Simulation summary

cubic IrRuZnGa [#216], -1% biaxial strain in the (110) plane
functional: r2SCAN meta-GGA
mean atomic volume: 13.4 Å³/atom

rhombohedral Ru$_{2}$RhAl$_{4}$ [#166]
functional: PET-OMat-S (machine-learned potential)
mean atomic volume: 15.0 Å³/atom